DFT results

We ran GGA-PBEsol on Ag2CdSiSSe3 in Cm (+1% biaxial strain in the (001) plane) (remark: without LO-TO splitting) and found that its highest-frequency Γ mode without LO–TO splitting is 458 cm^-1.
When Ga3AlPAs3 in Amm2 is calculated with GGA-PBEsol (remark: without LO-TO splitting), the highest-frequency Γ mode without LO–TO splitting is 374 cm^-1.
We ran MACE-MPA-0 (machine-learned potential) on tetragonal CHfN2V2 in I4mm (remark: without LO-TO splitting) and found that its highest-frequency Γ mode without LO–TO splitting is 603 cm^-1.
When hexagonal perovskite Ba5O15Ta4 (+1.6% uniaxial strain along [1-100], other dimensions held) is calculated with GGA-PBEsol (remark: without LO-TO splitting), the highest-frequency Γ mode without LO–TO splitting is 840 cm^-1.
When CdI2-type GeI2 in P-3m1 (-0.75% biaxial strain in the (0001) plane) is calculated with r2SCAN+rVV10 (remark: without LO-TO splitting), the highest-frequency Γ mode without LO–TO splitting is 178 cm^-1.
We ran PET-OMAD-S (machine-learned potential) on tetragonal NbRuTa2 in P4/mmm (-0.75% biaxial strain in the (100) plane) (remark: without LO-TO splitting) and found that its highest-frequency Γ mode without LO–TO splitting is 245 cm^-1.
We ran SevenNet-0 (machine-learned potential) on orthorhombic CoO6Pt3 in Cmmm (at 2 GPa) (remark: not the ground state; without LO-TO splitting) and found that its highest-frequency Γ mode without LO–TO splitting is 693 cm^-1.
We ran GGA-PBEsol on trigonal Mg3Se5Sn3Te in P3m1 (remark: without LO-TO splitting) and found that its highest-frequency Γ mode without LO–TO splitting is 284 cm^-1.